Computed values

tetragonal AgBr5ClCs2In (space group I4mm) by HSE06 (remark: doubtful: it includes the strain energy of another functional's geometry) => formation energy referenced to the Fm-3m phases of Cs2AgInBr6 and Cs2AgInCl6 1.499 meV per atom